Ta4WTe10 in Cm, neutral Te vacancy (site 2 of 10), 45-atom cell; HSE06; N(E) within ~0.4 eV of E_F: 0.435 states/eV per atom
Ta2Se3 in P21/m; SOGGA; N(E) within ~0.4 eV of E_F: 0.376 states/eV per atom